First-principles data

DFT-r2SCAN gives tetragonal CaY4Zn5 (P4/mmm, #123) a magnetization M of 0.00 Bohr magnetons per atom. DFT-r2SCAN gives monoclinic MgB10H8 (C2/c, #15) a magnetization M of 0.00 Bohr magnetons per atom. DFT-r2SCAN predicts that trigonal Na2MgMn2P2F2 (P-3m1, #164) has a magnetization M of 0.00 Bohr magnetons per atom. DFT-r2SCAN predicts that tetragonal Mn4CuAl4Ge (P4/m, #83) has a magnetization M of 0.00 Bohr magnetons per atom. r2SCAN+rVV10 gives orthorhombic ZnSn3Sb2 (Pmma, #51) a magnetization M of 0.00 Bohr magnetons per atom. DFT-r2SCAN gives hexagonal ScNbVMn3 (P63mc, #186) a magnetization M of 0.61 Bohr magnetons per atom. DFT-r2SCAN predicts that monoclinic CsTe3I (P2/c, #13) has a magnetization M of 0.00 Bohr magnetons per atom. r2SCAN+rVV10 predicts that monoclinic PtSi2As4 (C2/m, #12) has a magnetization M of 0.00 Bohr magnetons per atom. r2SCAN+U gives rhombohedral MgSn2VO6 (R-3, #148) a magnetization M of 0.00 Bohr magnetons per atom. DFT-r2SCAN gives monoclinic AlSbF8 (C2/m, #12) a magnetization M of 0.00 Bohr magnetons per atom. DFT-r2SCAN gives hexagonal HfWC2 (P63/mmc, #194) a magnetization M of 0.00 Bohr magnetons per atom. DFT-r2SCAN gives orthorhombic Ba2CuTaTe5 (Cmcm, #63) a magnetization M of 0.00 Bohr magnetons per atom.